Pb4Cd3Te3Se4 (Cm, monoclinic)
functional: DFT (PBEsol)
volume per atom: 28.1 Å^3/atom

MgGeP2 (I-42d), Cd substituting for Ge, 1 in 8
functional: SCAN
calculated widest DOS gap near the Fermi level E_F: 1.698 eV
calculated energy separation between the highest filled and lowest empty states: 0.000 eV
experiment: undoped MgGeP2 (sphalerite, F-43m): band gap = 2.0 eV

manganese(II) fluorosulfate (P-3, trigonal), ultrathin sheet, 1-layer slab
functional: HSE06+D3(BJ)
net magnetic moment μ: 0.45 μB per atom

Ba4SeTe3 (Pmmm, orthorhombic), V_Ba (q = 0) (site 3 of 3), 32-atom cell, chemical potentials of the pure elements
functional: r²SCAN+D3(BJ)-ATM
remark: doubtful: it includes the strain energy of another functional's geometry
formation energy E_f: 7.04 eV